First-principles data

| Compound | Symmetry | System | Theory | Remark | Result |
|---|---|---|---|---|---|
| MgZnAl4O8 | F-43m | +1.2% (001) biaxial strain | MACE-MPA-0+D3(BJ) (machine-learned potential) | - | strain energy E_s 2.193 meV/atom; direction-averaged in-plane stress σ_ip (positive for tension) 3.044 GPa |
| MoReS2Te2 | Imm2 | -1% (001) biaxial strain | PET-OMAD-S (machine-learned potential) | - | strain energy E_s 1.355 meV/atom; direction-averaged in-plane stress σ_ip (positive for tension) -1.057 GPa |
| CoCdSb2S2 | Pm | -2% (001) biaxial strain | PET-OMat-S (machine-learned potential) | - | strain energy E_s 7.057 meV/atom; direction-averaged in-plane stress σ_ip (positive for tension) -2.651 GPa |
| Al5GaP6 | P31m | +1.6% (0001) biaxial strain | r2SCAN+D3(BJ)-ATM | - | strain energy E_s 6.633 meV/atom; direction-averaged in-plane stress σ_ip (positive for tension) 3.192 GPa |
| MgZn4O5 | R3m | -1% biaxial strain in the (10-10) plane | MACE-MPA-0 (machine-learned potential) | - | strain energy E_s 1.454 meV/atom; direction-averaged in-plane stress σ_ip (positive for tension) -1.881 GPa |
| InScAl2O6 | P2_1/c | (001)-plane biaxial strain: +1%, cell clamped out of plane | PET-MAD-S 1.6 (machine-learned potential) | - | strain energy E_s 2.347 meV/atom; direction-averaged in-plane stress σ_ip (positive for tension) 3.346 GPa |
| Pt2Co2GeSi3 | Pm | +2.4% (001) biaxial strain | PET-MAD-S 1.6 (machine-learned potential) | - | strain energy E_s 13.18 meV/atom; direction-averaged in-plane stress σ_ip (positive for tension) 6.128 GPa |
| Co4NiSi10 | Immm | +1.6% (001) biaxial strain | r2SCAN | doubtful | strain energy E_s 6.057 meV/atom |
| α-LiAlO2 | - | (0001)-plane biaxial strain: +2%, cell clamped out of plane | rigid-ion Morse (force field) | - | strain energy E_s 10.75 meV/atom; direction-averaged in-plane stress σ_ip (positive for tension) 10.34 GPa |
| YAgGe | P-62m | [11-20] axis strained uniaxially by -3% | PBEsol | - | strain energy E_s 7.549 meV/atom; uniaxial normal stress (compression negative) -4.079 GPa |
| Hf2ZrSe6 | P-3m1 | (0001)-plane biaxial strain: -3%, cell clamped out of plane | PBE+D3(BJ) | - | strain energy E_s 19.73 meV/atom; direction-averaged in-plane stress σ_ip (positive for tension) -4.346 GPa |
| In5GaAs6 | Cm | +3.6% (001) biaxial strain | r2SCAN | - | strain energy E_s 25.63 meV/atom; direction-averaged in-plane stress σ_ip (positive for tension) 3.976 GPa |